SnSiGe₂O₈ (space group C2/m), C2/m ordering, 67% unlike pairs by rigid-ion Morse (force field) → energy relative to the ordered P1̄ structure -0.057 meV/atom